transition-state theory on optB88-vdW//r²SCAN+rVV10 predicts that the reaction O-H* + SiH3(NiPr2) → O-SiH3* + HNiPr2 (SiH3(NiPr2) = (diisopropylamino)silane) on amorphous SiO2 with 4.1 OH/nm² (A = 1.45 nm², P = 10 Pa) (remark: not checked against measurements; one patch of a glass that a learned potential made; the reference surface relaxed to a lower form; the slab has a lower form) has a log10(k_des/s⁻¹) of the gaseous product at 250 °C of 13.0.